DFT results

DFT (PBEsol) predicts that Co substituting for Au in Au (space group Fm-3m) (12.5% Co) has a mean density of states in a window of roughly ±0.4 eV centred on E_F of 0.722 states/eV per atom, a spin polarisation near the Fermi level of -54.42 %, a total spin moment m_s of the cell of 1.647 μB and a maximum local spin moment of 1.771 μB. r²SCAN+rVV10 gives a neutral vacant Ba site (site 1 of 2) in Ba2MnO3 (space group No. 15) (24 atoms per supercell) (remark: not the ground state) a total spin moment m_s of the cell of 18 μB and a maximum local spin moment of 3.652 μB. DFT (PBE) gives the (110) surface of BaSrPt2Sb6 (space group Amm2) (8.0 Å film) a ⟨d_NN⟩ of 2.813 angstrom, a film thickness measured between the outermost atomic centers of 5.722 angstrom and a shortest interatomic distance of 2.557 angstrom. DFT (PBEsol) predicts that a neutral Si vacancy (next to 4 Ni, 2 Pt and 2 Si) in PtNiSi2 (space group Pmc21) (32-atom cell) has an average displacement of first-nearest-neighbor atoms away from the defect site of 0.017 angstrom and a maximum host-atom displacement Δr_max of 0.107 angstrom. MACE-MPA-0 (machine-learned potential) predicts that ordered In0.25Ga0.75As0.75Sb0.25 (space group No. 8) has a B_0 of 51 GPa. MACE-MPA-0 (machine-learned potential) gives a neutral vacant O site in KTaO3 (space group No. 221) (supercell size: 40 atoms, reference: pure elements) a ΔE_f of 5.41 eV. DFT (PBE) gives Ga3AlO6 (space group Cm) a mean interatomic distance between gallium and its 4 nearest neighbouring atoms of 1.905 angstrom. r2SCAN meta-GGA predicts that Bi substituting for Sn in a sheet of SnSe2 (14.3% Bi) has a theoretical largest eigenvalue gap in the neighborhood of the Fermi level of 0.917 eV and a theoretical HOMO-LUMO gap of 0.055 eV. DFT (PBEsol) predicts that TiNbO4 (space group No. 65) has a mean density of states in a window of roughly ±0.2 eV centred on E_F of 0.562 states/eV per atom. DFT (PBEsol) predicts that ordered CoGe0.25Si0.75 (space group No. 6) has a mean atomic volume of 11.6 A^3/atom. r²SCAN+D3(BJ)-ATM gives Hf substituting for Pa in PaPt3 (space group P63/mmc) (1 in 6) a mean density of states in a window of roughly ±0.4 eV centred on E_F of 0.455 states/eV per atom. DFT-LDA predicts that neutral O in an interstitial position in delta-MoN (space group No. 186) (supercell of 32 atoms, under molybdenum-rich conditions) (remark: doubtful: it includes the strain energy of another functional's geometry) has a ΔE_f of 3.49 eV. r2SCAN meta-GGA predicts that Cu substituting for Cd (site 4 of 5) in MgCd5Te6 (space group P3m1) (1 in 15) has a ΔE_sub of 1.55 eV. DFT (PBEsol) predicts that the (110) surface plane of Ca2Ti2MnO8 (space group No. 12) (5.2 Å thick layer) has an ionization potential of 5.34 eV. DFT (PBEsol) gives Hf substituting for Nb (next to 6 C) in Nb2W3C2N3 (space group P3m1) (12.5% Hf) a mean density of states in a window of roughly ±0.4 eV centred on E_F of 0.288 states/eV per atom. DFT (PBE) gives a neutral vacant Ti site in TiIrO4 (space group No. 65) (supercell size: 24 atoms, reference: pure elements) a ΔE_f of 9.22 eV.